Computed values

Within r²SCAN+rVV10, the band of the Si-O stretch of O bonded to two Al and Si (mixed with the bend of OH bonded to two Al; skeletal bend at Si bonded to three C and O; one mode per cell) at the reacting site before the step O-SiMe3* + Al2Me6 → O-Al2Me5* + SiMe4 (earlier: SiMe3(NMe2) binds at O-H and loses NMe2 as HNMe2) on hydroxylated (0001) surface of α-Al2O3 at a bridging OH coverage of 15.3 nm⁻² (1.4 nm² cell) is found to have an average length of the stretching bonds of 1.650 Å, a longitudinal Cartesian force constant between the bonded atoms of 22.7 eV/Å² and a fraction of the band's vibrational character from the assigned motion of 33 %. Within LAK on r²SCAN geometries, Be-substituted GaSb (F-43m, 3.12% Be occupancy on the Ga site, 5.5×10²⁰ cm⁻³) (periodic array of neutral dopants, at the undoped r2SCAN+rVV10 lattice, no spin-orbit coupling) (remark: not checked against measurements) is found to have an rms hole–defect scattering matrix element of the dopant multiplied by supercell volume Ω, for q = 0.52 Å⁻¹ at 0.30 eV from the valence band maximum of 25 eV Å³. GaAlAs2 in the P-4m2 structure with 12.5% Cd occupancy of the Al sublattice (1.4×10²¹ cm⁻³) (ordered alloy, periodic array of neutral dopants, at the undoped r2SCAN lattice, no spin-orbit coupling) was studied in r2SCAN (remark: not checked against measurements), where its dopant-induced energy shift of the lowest-lying state split from the valence-band edge equals -0.707 eV, its VBM spectral weight (lowest split component) equals 10 %, its dopant-induced energy shift of the second-lowest-lying state split from the valence-band edge equals 0.193 eV and its spectral weight of the second-lowest sublevel of the split valence band edge equals 87 %. one Y atom on free-standing monolayer 1H-WS2 with O in place of one S of the upper face was studied in RPBE on r²SCAN+rVV10 geometries (remark: not checked against measurements), where its penetration barrier from above, relative to the landing site equals 6.18 eV and its ΔE‡ for upward passage through the sheet, relative to the landing site on the lower face equals 5.15 eV. Within B3LYP-D4/C-PCM, the first intermediate in the aqueous cleavage of the Si-N bond of Si(NHSiH3)(OH)2-NHSiH3 (a cluster model of silicon nitride) by two HF (3 further explicit waters, etchant at 1 mol/L, its parts already together, associative path; at this point: adduct) is found to have a Si(central)–N(leaving) bond length of 1.724 Å, a d(Si–F) of the new bond of 1.705 Å and an angle subtended at the central atom by the added group and the leaving group of 91 degrees. Within r2SCAN, Mg substituting for Cu at the Σ5 (310)[001] symmetric tilt grain boundary in θ-CuAl2 (2.2 solute atoms per nm²) (remark: may include another fault beside the boundary) is found to have a shortest Mg-Cu contact of 2.41 Å, a shortest Mg-Al contact of 2.72 Å, a net Bader charge of the Mg solute atom of 1.51 e and an additional expansion perpendicular to the boundary plane vs. the clean boundary of 0.17 Å. Within LAK on r²SCAN geometries, an In atom (bonded to 6 O; 3.39 Å from the defect) at interstitial H (charge +1; as a hydroxyl; nearest metals Ga at 2.3 Å, Zn at 2.3 Å, Ga at 2.4 Å, Ga at 2.5 Å and In at 2.8 Å) in amorphous In-Ga-Zn-O (In:Ga:Zn = 1:4:1) (remark: such values missed their lab check, which had only other elements; a learned potential made the glass) is found to have a C_Q(¹¹⁵In) of 127 MHz. gaseous GeF(hmds) (name: (bis(trimethylsilyl)amido)fluorogermanium) was studied in ωB97M-V//ωB97X-D3(BJ), where its N 2p weight in the hole orbital created by vertical ionization equals 54 %, its C 2p weight in the hole orbital created by vertical ionization equals 26 %, its Ge 4p weight in the hole orbital created by vertical ionization equals 8 % and its RMS radius of the orbital vacated by vertical ionization equals 2.1 Å. The Zn–Zn complex (Zn_Ga–Zn_Ga) in wurtzite GaN (charge -1, spin 1/2, about Cs symmetry, nucleus: Zn with 4 N at 1.99 to 2.06 Å, part of the defect, 2.06 Å from the atom with the most spin, mean of 2 alike) was studied in r²SCAN on HSE06 geometries (remark: the isotropic part lacks core polarization), where its a_iso(⁶⁷Zn) equals -32.5 MHz and its ⁶⁷Zn dipolar hyperfine coupling T (A∥ = a_iso + 2T) equals 5.55 MHz. N replacing O near the interface of a SiO2 overlayer on Si3N4 (1.4 Å into the amorphous SiO2 from interface 2, at a site bonded to 2 Si) was studied in TASK (remark: one site in one model; the same calculation in HSE06 missed its lab check), where its effective U for charge state 0 equals 1.32 eV. a single Zn adatom on the Ag(100) surface was studied in PBEsol (remark: the same calculation in r2SCAN+rVV10 missed its lab check on barriers), where its E_d (hopping, easiest direction) equals 0.407 eV and its E_exch, barrier for swapping with a top-layer atom equals 0.558 eV. Within ωB97X-D3(BJ), the transition state of the gas-phase protolysis Ru(CH3)Cp(CO)2 + CH3OH → Ru(CH3O)(CH3)(CO)2 + CpH (singlet path) is found to have a breaking ruthenium–carbon bond distance of 2.42 Å, a Mayer bond order of the breaking Ru–C bond of 0.71, a breaking hydrogen–oxygen bond distance of 1.38 Å, a Mayer bond order of the breaking H–O bond of 0.25, a bond-forming Ru···O distance of 2.05 Å and a Mayer bond index for the forming Ru-O bond of 0.45. The etch step Br2(g) → Br (on a further Ge) + Br (on the site's neighbour Ge and the site's own Ge), with the surface's Ge-Ge (the named bond) parted (the first reaction of Br2 near the Ge-Ge back bond of (*Ge)2(*GeBr)GeBr) on (2×1)-reconstructed Ge(100) surface with each dimer atom capped by a single Br (1.28 nm² cell) was studied in r²SCAN+rVV10, where its TS bond distance of the Br–Br bond cleaved in the reaction equals 2.59 Å. A Zn atom (with a share of the trapped electrons; neighbours O at 1.96, 1.96 and 1.97 Å; H at 1.61 Å; nearest metal Zn at 2.83 Å; 1.61 Å from the defect) at an O vacancy holding one H (charge -1; as H on metal; the missing O was bonded to 2 In and 2 Zn; nearest metals Zn at 1.5 Å, In at 1.7 Å, Zn at 2.1 Å, In at 2.5 Å and In at 3.5 Å) in amorphous In-Ga-Zn-O (In:Ga:Zn = 2:1:3) was studied in r2SCAN (remark: such values missed their lab check; a learned potential made the glass; it may ionize in a larger cell; metals trap two of the electrons, and in HSE06 such forms are almost never as stable as charge +1), where its ⁶⁷Zn quadrupole coupling constant (C_Q) equals 21.5 MHz and its quadrupolar asymmetry equals 0.67. Within r2SCAN, Os migration by the vacancy mechanism in NbN (P-6m2) (on Nb's site, paired with a vacancy of Nb) is found to have a net atomic charge of Os from Bader analysis, lowest-energy state of 0.61 e, a magnetic moment of Os in the lowest-energy state of 0 μ_B, a defect relaxation volume in the ground state of -3.3 Å3 and a shortest Os-N distance in the lowest-energy state of 1.93 Å. Within r²SCAN + harmonic transition-state theory, B hopping between interstitial positions in HfC (Fm-3m, #225) (remark: not checked against measurements; most of the impurity would be trapped at vacancies, so a measured diffusivity would be lower) is found to have a log₁₀ D (D in m²/s) at 100 °C of -15.5, a log₁₀ D (D in m²/s) at 400 °C of -11.6, a log₁₀ D (D in m²/s) at 800 °C of -9.9, a diffusion activation energy Q (from the slope of the Arrhenius plot at 400 °C) of 0.64 eV and a log₁₀[D₀/(m² s⁻¹)] at 400 °C of -6.9. Within TASK on r²SCAN+rVV10 geometries, a Pca2_1 Hf0.5Zr0.5O2(111) ferroelectric capacitor with Rh(111) electrodes under short-circuit boundary conditions (6 cation planes thick, ordered alloy, fcc Rh strained to fit the film, abrupt single-domain model, polarization counted from cubic fluorite, with 1/2 O added for each outermost cation at its top interface) (remark: not checked against measurements; such voltages were far off in lab checks, mostly with the wrong sign) is found to have an internal bias voltage at zero displacement field (top minus bottom electron barrier height) of 0.58 V. Within r²SCAN+rVV10, perovskite BaZrO3 with 2 Hf for Zr in 8 formula units (one quasi-random cell, stress-free, space group Cmcm, pseudocubic axes a ≤ b ≤ c) (remark: not checked against measurements; its symmetry isn't settled) is found to have a unit cell parameter a of 4.187 Å, a unit-cell dimension b of 4.187 Å, a lattice constant c of 4.187 Å, a V_cell/Z of 73.41 Å3 and an average bond angle at the anions bridging octahedra of 178.7 degrees. Within DD-PBE0 on HSE06 geometries, the H–Si complex (H_i–Si_Ga) in zinc-blende GaAs (charge +1, spin 1/2, about C3v symmetry, nucleus: As with 4 Ga at 2.44 to 2.45 Å, 8.5 Å from the atom with the most spin, mean of 3 alike) (remark: this charge is never the stable one) is found to have a ⁷⁵As nuclear quadrupole coupling constant of 7.03 MHz and a site spin magnetisation (Voronoi-cell integration) of 0.008 electrons. Within LAK on r²SCAN geometries, an In atom (bonded to 6 O at 2.06 to 2.33 Å) in amorphous In2O3 (defect-free, quenched sample 5) (remark: such values missed their lab check, which had only other elements; a learned potential made the glass) is found to have a C_Q(¹¹⁵In) of -183 MHz. gaseous As(NMe2) (name: (dimethylamido)arsenic) was studied in binary-encounter-Bethe (BEB) theory on G0W0 levels//ωB97X-D3(BJ) (remark: not checked against measurements; a ground state's spin is unsure), where its total electron-impact ionization cross section at 8 eV equals 0.132 Å², its total electron-impact ionization cross section at 10 eV equals 0.734 Å², its total electron-impact ionization cross section at 12 eV equals 1.59 Å², its total electron-impact ionization cross section at 15 eV equals 3.02 Å², its total electron-impact ionization cross section at 20 eV equals 5.83 Å² and its total electron-impact ionization cross section at 30 eV equals 9.70 Å². An ordered monolayer of the amine C12H27N (R-NH2 → RNH2*, R = dodecyl) on clean Ni(111) single-crystal surface (4.81 molecules per nm², 1 per cell) was studied in BEEF-vdW on rev-vdW-DF2 geometries (remark: this kind of calculation missed its lab check; such changes were mostly too negative), where its ΔΦ equals -3.07 eV. Within HSE06-D3(BJ)//r²SCAN+rVV10, the reaction Pd* + 2 Cl* + 2 Hacac(g) → Pd vacancy + Pd(acac)2(g) + 2 HCl(g) at a top Pd atom (originally bonded to 4 Cl) on α-PdCl2 (110) (1.55 nm² cell) (remark: r2SCAN+rVV10 missed its lab check on which materials etch) is found to have a ΔE_rxn per atom removed (overall reaction) of 4.39 eV. Fe incorporated on the Si sublattice (Fe_Si) in 3C-SiC (F-43m, #216) (net spin 4 μB at charge 0 and 5 μB at charge -1) was studied in r2SCAN (remark: such values missed their lab check), where its photoluminescence linewidth at 0 K for recombination of a conduction-band electron with the defect in charge state 0 equals 0.36 eV and its photoluminescence linewidth at 0 K for recombination of a valence-band hole with the defect in charge state -1 equals 0.32 eV.